formula	case	functional	remark	result
otherwise clean Si₀.₅Ge₀.₅(001)-(2×1) coherently strained to Si (−2.0% strain)	reaction SiCl3* → SiCl2* + Cl* (decomposition of an adsorbed fragment; the group's Cl moves to a surface Si atom that is two bonds from its site, and its Si atom bonds to a surface Ge atom that is two bonds from its site) at the two atoms of one dimer (Si-SiCl3 and Si-Cl), A = 2.36 nm² per surface cell	transition-state theory on HSE06-D3(BJ)//r2SCAN+rVV10	r2SCAN+rVV10 missed its lab check on barriers; a state with two lone dangling bonds may have a lower, spin-polarized form; one random arrangement of the alloy; the reference surface relaxed to a lower form	log10 of the rate coefficient for crossing the barrier, in s⁻¹, at 400 °C 7.7; log10 of the rate coefficient for crossing the barrier, in s⁻¹, at 600 °C 9.0; log10 of the rate coefficient for crossing the barrier, in s⁻¹, at 800 °C 9.8; log10 of the rate coefficient for crossing the barrier, in s⁻¹, at 1000 °C 10.3
H-precovered 4H-SiC(0001) surface with bilayer steps, bare only where the reaction needs open sites	reaction NH2* → NH* + H* (decomposition of an adsorbed fragment; the group's H moves to a surface C atom that is two bonds from its site) at two neighbouring atoms of a step's edge (C-NH2 and bare C), A = 2.62 nm² per surface cell	transition-state theory on HSE06-D3(BJ)//r2SCAN+rVV10 with a CCSD(T) cluster correction	r2SCAN+rVV10 missed its lab check on barriers; the reference surface relaxed to a lower form	log10 of the rate coefficient for crossing the barrier, in s⁻¹, at 1100 °C 8.0; log10 of the rate coefficient for crossing the barrier, in s⁻¹, at 1350 °C 8.8; log10 of the rate coefficient for crossing the barrier, in s⁻¹, at 1600 °C 9.4